DFT results

With r2SCAN, we obtain for YRh2P2 (I4/mmm) a mass per unit volume of 7.67 g/cm^3, a formation energy with respect to competing phases of 69 meV per atom, an atomization energy per atom of 5.54 eV per atom and an electronic DOS g(E_F) of 0.43 per eV per atom. With r2SCAN, we obtain for monoclinic K₇Sr₂Ni (C2/m, #12) a mass per unit volume of 1.33 g/cm^3, a formation energy with respect to competing phases of 38 meV per atom, an atomization energy per atom of 1.38 eV per atom and an electronic DOS g(E_F) of 0.64 per eV per atom. Experimentally, CuCr2Se4 (Fd-3m) has a density of 5.818 g/cm³ (spinel, ceramic, X-ray density). With PBE, we obtain for cubic CuCr₂Se₄ (Fd-3m, #227) a mass per unit volume of 5.71 g/cm^3, a formation energy with respect to competing phases of -35 meV per atom, an atomization energy per atom of 3.66 eV per atom and an electronic DOS g(E_F) of 0.29 per eV per atom. Measurements on Fe2O3 (haematite, R-3c) find a density of 5.2 g/cm³. With r2SCAN+U, we obtain for orthorhombic diiron trioxide (Fe₂O₃) (Pnma, #62) a mass per unit volume of 3.09 g/cm^3 and a formation energy with respect to competing phases of 184 meV per atom. With PBE, we obtain for cubic CuZr₄S₈ (F-43m, #216) a mass per unit volume of 3.99 g/cm^3, a formation energy with respect to competing phases of -2 meV per atom, an atomization energy per atom of 5.51 eV per atom and an electronic DOS g(E_F) of 0.29 per eV per atom. With r2SCAN+rVV10, we obtain for triclinic Na₃VO₂(HIO₆)·5H₂O (P-1, #2) a mass per unit volume of 2.79 g/cm^3, a formation energy with respect to competing phases of -7 meV per atom and an atomization energy per atom of 3.84 eV per atom. Calculations on monoclinic InSb₂S₄Cl (C2/m, #12) with PBE yield a mass per unit volume of 4.17 g/cm^3, a formation energy with respect to competing phases of -7 meV per atom and an atomization energy per atom of 3.15 eV per atom. With PBE, we obtain for cubic ScRuZn₆ (Fm-3m, #225) a mass per unit volume of 7.38 g/cm^3, a formation energy with respect to competing phases of 134 meV per atom, an atomization energy per atom of 2.28 eV per atom and an electronic DOS g(E_F) of 0.73 per eV per atom. When Mn (I-43m) is measured, the density is 7.3 g/cm³ (near STP) and the cohesive energy is 67.2 kcal/mol, or 2.91 eV per atom (heat of sublimation). Calculations on Mn (Cmcm) with r2SCAN yield a mass per unit volume of 6.21 g/cm^3, an atomization energy per atom of 3.23 eV per atom and an electronic DOS g(E_F) of 0.723 per eV per atom. Experimentally, TlS (tetragonal, I4/mcm) has a density of 7.62 g/cm³. With r2SCAN, we obtain for rhombohedral thallium monosulfide (TlS) (R3m, #160) a mass per unit volume of 7.75 g/cm^3, a formation energy with respect to competing phases of 29 meV per atom and an atomization energy per atom of 2.83 eV per atom. With r2SCAN+rVV10, we obtain for LaPtSi (P4/nmm) a mass per unit volume of 9.52 g/cm^3, a formation energy with respect to competing phases of 235 meV per atom, an atomization energy per atom of 6.05 eV per atom and an electronic DOS g(E_F) of 0.50 per eV per atom. With r2SCAN, we obtain for ScZrGe (Pnma) a mass per unit volume of 5.49 g/cm^3, a formation energy with respect to competing phases of 132 meV per atom, an atomization energy per atom of 5.21 eV per atom and an electronic DOS g(E_F) of 0.64 per eV per atom.